ordered Hf0.5Zr0.5O2 [Pc], titanium incorporated on the hafnium sublattice complexed with aluminum incorporated on the zirconium sublattice, polar orthorhombic, layer-by-layer Hf/Zr ordering on (001), defect charge 0, total spin 1/2, defect point group ≈ C1
functional: r2SCAN on HSE06 geometries
remark: a lower, rearranged state exists
total spin-up minus spin-down population of the Al atoms: -0.01 electrons
total spin-up minus spin-down population of the Hf atoms: -0.01 electrons
total spin-up minus spin-down population of the O atoms: 1.03 electrons
total spin-up minus spin-down population of the Ti atoms: 0.00 electrons
total spin-up minus spin-down population of the Zr atoms: -0.01 electrons

gas-phase oxidative addition Rh(EtCp) + PH3 → RhH(EtCp)(PH2)
functional: r2SCAN-D4//ωB97X-D3(BJ)
remark: the same calculation in ωB97M-V missed its lab check on transition metals' reaction enthalpies
ΔH_r(T = 298 K): -239.2 kJ/mol

2×1-reconstructed Si(100) with each dimer atom terminated by one H, reaction Si-H* + VCl4 → Si-VCl3* + HCl (ligand exchange on a hydrogen-ended surface), 1.18 nm² surface cell
functional: RPBE//r2SCAN+rVV10
remark: not checked against measurements
precursor-state adsorption energy before reaction (negative = bound): 0.36 eV
reaction energy from separated reactants to separated products: 1.19 eV
energy change from separated reactants to products still adsorbed on the surface: 1.61 eV
product desorption energy: -0.43 eV

HfF4(100), ligand transfer F* + Al(CH3)3 → CH3* + AlF(CH3)2, which hands CH3 to a top Hf atom (originally bonded to 6 F; already with 1 CH3 in place of as many F), 1.52 nm² cell
functional: r2SCAN+rVV10
remark: this method missed its lab check on barriers; a higher saddle may lie on the way; a lower path may exist; a more strongly bound state lies off this path; the product has a lower form; the saddle may be that of another motion
highest overall barrier between any state and a later state, with the desorption step counted: 2.19 eV

TiSi2 [Fddd], tungsten atoms randomly occupying titanium lattice sites, mean over directions with stationary atoms, defect-to-lattice-site ratio 2.9:100, or 9% of the titanium positions
functional: LDA + Kubo-Greenwood on PBEsol geometries
remark: the extrapolation to zero broadening is over 20% unsure
residual (zero-temperature) resistivity: 16.4 μΩ cm
residual resistivity per unit defect concentration: 5.7 μΩ cm per % of sites

cubic Dy2O3, lead incorporated on the dysprosium sublattice, lattice site of multiplicity 8 and Wyckoff letter a, bonded to 6 O, bond lengths averaging 2.28 Å
functional: r²SCAN
Bader charge of the Pb atom in charge state +1: 2.08 e
Bader charge of the Pb atom in charge state -1: 1.32 e
Bader charge of the Pb atom in charge state -2: 0.80 e

alpha-As2Se3, interstitial gold
functional: DD-RSH-CAM
remark: a lower state may be missing; a charge may not be stable; this method missed its lab check
q_max (stable charge states): 3 e

monoclinic HfO2 [P21/c], vacancy on the oxygen sublattice complexed with silicon incorporated on the hafnium sublattice, 3-coordinate O site, mean O–Hf bond length 2.08 Å, spin-only moments 0 μB (charge +2) and 1 μB (charge +1)
functional: HSE
remark: one charge is never the lowest (negative U)
(+2/+1) level relative to the valence band maximum: 4.28 eV
(+2/+1) level's depth below the conduction band minimum: 1.44 eV

the gas-phase insertion NbH3Cp2 + SiF2 → NbH2(SiHF2)Cp2
functional: ωB97X-D3(BJ)
change in entropy from reactants to products at 298 K and 1 bar: -177.1 J/(mol K)
change in zero-point energy on reaction: 12.0 kJ/mol

initially clean GaAs(110) after adsorption of 5.9 Br atoms per nm², reaction Br(g) → Br(surface), 1.35 nm² surface cell
functional: r2SCAN+rVV10
remark: this method missed its lab check on metals; a rebuilt layer, which a real surface needn't reach
mean ΔE_rxn from zero up to this coverage: -2.90 eV

Ti–O bond scission in Ti(OH)3-OTi(OH)3, a molecular model of TiO2, via acidic hydrolysis with H3O⁺ in water, no further explicit waters, etchant at 1 mol/L, hydrolysis
functional: ωB97M-V/SMD//B3LYP-D4
remark: this method missed its lab check; the change with temperature is unreliable; the metal has fewer neighbors than in many solids, so may react far more easily than its film; the metal may hold too few waters; with so few waters the barrier may be far off; ωB97M-V's barriers on metals are below measured ones; forms with a further bridge, which can be much lower, were left out
ΔG‡(80 °C, largest rise from reactants or any earlier minimum): 52.4 kJ/mol
log10 k (Eyring, per bond, k in s⁻¹, 80 °C, 1 M etchant): 5.1
ΔG‡(160 °C, largest rise from reactants or any earlier minimum): 52.6 kJ/mol
log10 k (Eyring, per bond, k in s⁻¹, 160 °C, 1 M etchant): 6.6

Cl-covered 4H-SiC(11-20) (bare starting surface, 14.9 Cl nm⁻²), 1.07 nm² surface cell
functional: rev-vdW-DF2//r2SCAN+rVV10
remark: a rebuilt layer, which a real surface needn't reach; r2SCAN+rVV10 missed its lab check on level shifts
vacuum level shift relative to the unmodified surface, referenced to the electrostatic potential deep in the slab: 0.69 eV

the reaction HCOOH* → HCOO* + H* on Ru(0001) precovered with 2.9 PF3 per nm², 1.02 nm² cell
functional: harmonic transition-state theory on r2SCAN+rVV10//rev-vdW-DF2
remark: the same calculation in rev-vdW-DF2 missed its lab check on clean surfaces' barriers; any barrier to entering the layer is left out
log10 of the reactive uptake coefficient at 300 °C, excluding site blocking by the layer: 0.0

α-cristobalite SiO2(101) surface with 4.9 single silanol groups per nm², surface O atom (bonded to Si, and to Si of the adsorbate; 0.3 Å below the adsorbate-free surface's top heavy atom) beside the adsorbed product of the step O-SiHMe2* + O3 → O-SiMe2(OOOH)* (earlier: SiH2Me2 binds at O-H and loses H as H2), adsorbed at a surface density of 0.61 × 10¹⁴ per cm²
functional: HSE06 ΔSCF on r2SCAN+rVV10 geometries
remark: its lab check passed, but had no case like this; the product may have lower forms
O 1s binding energy (referenced to the vacuum level of the adsorbate-free surface, calibrated to one measured line): 537.64 eV
E_B(O 1s) − E_B(substrate O 1s): -0.32 eV

amorphous InGaZnO_x (In/Ga/Zn molar ratio 5/1/6), O atom (bonded to 2 In and 2 Zn; 2.85 Å from the defect) at an O vacancy holding two H (charge 0; as two H on metals; the missing O was bonded to 1 In and 2 Zn; nearest metals Zn at 1.9 Å, In at 2.1 Å, Zn at 2.1 Å, Zn at 2.8 Å and Zn at 3.0 Å)
functional: r²SCAN
remark: such values missed their lab check; a learned potential made the glass; includes a lasting rearrangement of the glass
NQCC C_Q for ¹⁷O: 2.33 MHz
EFG asymmetry parameter η: 0.86

MoSi2(110)/wz-AlN(0001)/MoSi2(110) stack in short circuit, 8 cation planes thick, tetragonal MoSi2 strained to fit the film, abrupt single-domain model, polarized from bottom to top, with one N vacancy in the outermost layer at the bottom interface, one per 75 Å², neutral cell
functional: r2SCAN+rVV10
remark: not checked against measurements; an electrode reconstructed
relaxed d_min(vac–Si): 1.58 Å
relaxed d_min(vac–N): 2.84 Å
relaxed d_min(vac–Al): 1.86 Å

solid Fe(C9H11O)(C5H5) (C9H11O has SMILES CCCC([O-])=C1C=CC=C1), molecular crystal structure, sp. gr. P212121, primitive cell containing 4 f.u.
functional: r2SCAN-D4//rev-vdW-DF2
remark: the same calculation in rev-vdW-DF2 missed its lab check on differences between like compounds; melting and decomposition are ignored; this method overstates metal-organics' vapor pressures, on average over tenfold
log10 of the vapor pressure in Pa at 25 °C: -0.7
log10 of the vapor pressure in Pa at 75 °C: 1.8
log10 of the vapor pressure in Pa at 125 °C: 3.6
log10 of the vapor pressure in Pa at 175 °C: 5.1
T_sub at a vapor pressure of 1 Torr: 356 K

InSb-I, potassium incorporated on the indium sublattice, Δμ_i = 0 for all elements, relative to the elemental phases
functional: rev-vdW-DF2 with HSE06 band edges
remark: an unsure finite-size correction; not converged with the cell's size; not checked against measurements
ΔH_f (E_F = E_VBM + E_g/2): 1.10 eV
stable charge state q at midgap E_F: 0.00 e

second transition state in the aqueous oxidation of the Si-C bond of Si(OH)2F-CH2SiH3 (a cluster model of SiC or SiCO) by H2O2 with F⁻, 3 further explicit waters, etchant at 1 mol/L, its parts already together, multistep oxidation; at this point: C-O forms, Si-C breaks, O-O breaks and H transfer
functional: B3LYP-D4/C-PCM
Si–C distance to the leaving group: 2.066 Å
abs(ν_imag): 630 1/cm

a-Ta2O5 (4.7 OH/nm²), surface Ta atom (bonded to 5 O, and to O of the adsorbate; 3.8 Å below the adsorbate-free surface's top heavy atom) beside intact adsorbed MeOH, adsorbed at a surface density of 0.79 × 10¹⁴ per cm²
functional: r2SCAN on r2SCAN+rVV10 geometries
remark: one small patch, and a learned potential made the glass; the surface is metastable, as it has a lower form
net Bader charge of the tantalum atom in the ground state: 2.93 e
Ta Bader charge (core-hole state, incl. hole charge): 2.82 e

few-layer WSe2 (N = 6) with AbA BcB CaC BcB CaC AbA stacking, stacking sequence read from the bottom up, capital letters denote anions
functional: HSE06 on r2SCAN+rVV10 geometries
remark: not checked against measurements
valence band edge E_v at the zone centre relative to the vacuum above the top surface: -5.291 eV
contribution of layer 1 from the bottom to the valence band maximum: 2 %
contribution of layer 2 from the bottom to the valence band maximum: 11 %
contribution of layer 3 from the bottom to the valence band maximum: 27 %
contribution of layer 4 from the bottom to the valence band maximum: 30 %
contribution of layer 5 from the bottom to the valence band maximum: 24 %

post-reaction complex of the gas-phase protolysis IrF6 + PH3 → Ir(PH2)F5 + HF, 2S + 1 = 4
functional: ωB97X-D3(BJ)
Ir–F separation for the bond that undergoes scission in the reaction: 3.48 Å
Mayer bond order (MBO) of the Ir–F bond cleaved during the reaction: 0.03
H–P separation for the bond that undergoes scission in the reaction: 2.82 Å
Mayer bond order (MBO) of the H–P bond cleaved during the reaction: 0.00
Ir-P bond distance (bond that forms during the reaction): 2.36 Å
Mayer bond order of the Ir–P bond formed in the reaction: 0.83

unsupported (011) nanosheet comprising 8 cationic layers of orthorhombic Pca21-ZrO2, polarization along c, fluorine substituted for oxygen 2:1 on both surfaces, 2 O replaced per surface per 38 Å² cell
functional: one-shot HSE06 on r2SCAN+rVV10 orbitals and geometries
remark: not checked against measurements; the bare film is only metastable; it may have no barrier to the lower form; only metastable
IE shift vs. bare film (from bulk E_v, avg. of both faces): 3.34 eV

Os [P63/mmc], N migration by the interstitial mechanism, in the slowest direction, within the (001) plane
functional: PBEsol + harmonic transition-state theory on rescaled r2SCAN geometries and vibrations
remark: the same calculation in r2SCAN missed its lab check on diffusivities; reaching this path from the most stable site may cost more
log10 diffusivity (m²/s, T = 100 °C): -27.7
log10 diffusivity (m²/s, T = 400 °C): -18.1
log10 diffusivity (m²/s, T = 800 °C): -13.6
apparent activation energy of the diffusion coefficient at 400 °C: 1.60 eV
log₁₀[D₀/(m² s⁻¹)] at 400 °C: -6.1

added bromine atom in amorphous Ti37Al27C36, mean across supercells, quantum tunneling not included
functional: RPBE + harmonic transition-state theory on rescaled r2SCAN geometries and vibrations
remark: not checked against measurements; a most stable site has a host atom moved to another place, and a lower one may have been missed; mostly host atoms move at a saddle, so the prefactor is poor; a site's energy may be too low, if the glass itself settled; the chain of hops may not join up in DFT; the glass itself settled at a site, which makes this unsure; for H in metallic glasses such barriers are mostly above the measured ones; a learned potential made the glass; may be off by several orders of magnitude
base-10 logarithm of the diffusivity in m²/s at 25 °C: -59.2
base-10 logarithm of the diffusivity in m²/s at 100 °C: -48.7
base-10 logarithm of the diffusivity in m²/s at 400 °C: -30.1

BH3 on Rh(111) with 11.9 preadsorbed F atoms per nm², surface cell area 1.01 nm²
functional: r2SCAN+rVV10//rev-vdW-DF2
remark: the same calculation in rev-vdW-DF2 missed its lab check on clean surfaces; the slab's lower magnetic state isn't used
chemisorption or physisorption energy (negative if bound): -1.42 eV
ΔΔE_ads vs. clean surface (positive = weaker binding): 1.63 eV

sublimation Mg2(C8H11N2)2(tBu)2(s) → Mg2(C8H11N2)2(tBu)2(g) (C8H11N2 has SMILES CC(C)N=Cc1ccc[n-]1), crystal of discrete molecules packed in P-1, 1 f.u. in the primitive cell
functional: rev-vdW-DF2
remark: this method missed its lab check on differences between like compounds
ZPE correction to the sublimation energy: -5.1 kJ/mol

amorphous indium zinc oxide with an atomic In:Zn ratio of 1:1, hydroxyl's O at interstitial H (charge +1)
functional: r2SCAN with a full core hole
remark: such values missed their lab check; a learned potential made the glass; some sites aren't minima in HSE06; some sites include a lasting rearrangement of the glass
mean O K-edge absorption threshold energy over the 6 sites coordinated to 1 In and 2 Zn (defined at 0.25 Mb, 1 eV broadening, energy axis calibrated on the measured ZnO peak): 533.49 eV
4-site average of the K-shell photoabsorption threshold E_th of O in 3-fold Zn coordination (0.25 Mb crossing, 1 eV smearing, calibrated to the experimental ZnO peak position): 533.48 eV
mean O K-edge centroid energy for 28 sites (528–548 eV window, 1 eV broadening, calibrated against the experimental ZnO peak): 539.33 eV
center of gravity of the O K-edge absorption spectrum between 528 and 548 eV (broadened by 1 eV, calibrated against the measured peak of ZnO, lowest of 28 sites): 538.77 eV
O K-edge XANES centroid energy (max. of 28 sites, range 528–548 eV, broadening 1 eV, calibrated to the expt. ZnO peak): 539.68 eV
1-sigma spread of the intensity-weighted mean energy of the O K-edge absorption over 28 sites: 0.23 eV

amorphous InGaZnO_x (In/Ga/Zn molar ratio 4/1/1), O atom (of a hydroxyl; neighbours In at 2.21 Å (which has 6 O), In at 2.25 Å (6 O), In at 2.30 Å (6 O); H at 1.018 Å; 1.02 Å from the defect) at interstitial H (charge +1; as a hydroxyl; nearest metals In at 2.5 Å, In at 2.6 Å, In at 2.6 Å, In at 2.7 Å and Ga at 2.8 Å)
functional: r²SCAN
remark: not checked against measurements; a learned potential made the glass; without the cell's charged background, about 0.2 eV higher per unit of positive charge; with the core hole its sign may differ
initial-state contribution to the O 1s binding energy shift from the average over O atoms in the defect-free film: 1.08 eV
defect-induced initial-state shift in the O 1s binding energy of the same atom: 1.33 eV

ordered AlSb0.75As0.25 [P-43m], lithium incorporated on the aluminum sublattice, alloy with ordered site occupancies
functional: HSE
zero-phonon line for electron capture in charge state -1: 0.94 eV
Franck-Condon shift d_FC for capture of an electron by a center of charge -1: 0.19 eV
average phonon energy ⟨ħω⟩ for electron trapping at a defect of charge -1: 32 meV
lower limit of the Huang-Rhys parameter for electron capture at q = -1: 5.9
classical electron capture barrier ΔE_b (initial charge -1): 0.74 eV
peak emission energy E_em for electron capture at charge -1 (if radiative): 0.75 eV

the reaction Ni(EtCp)2(g) + 37/2 O2(g) → Ni(s) + 14 CO2(g) + 9 H2O(g)
functional: ωB97M(2) with measured sublimation enthalpies
remark: the same calculation in ωB97M-V missed its lab check
reaction enthalpy at 298 K: -79.59 eV

protolytic cleavage of a ligand from TaI5 by CH3CH(CH3)OH yielding Ta(CH3CH(CH3)O)I4 and HI in the gas phase
functional: r2SCAN-D4//ωB97X-D3(BJ)
remark: the same calculation in ωB97M-V missed its lab check on transition metals' reaction enthalpies
ΔH_r(T = 298 K): -65.1 kJ/mol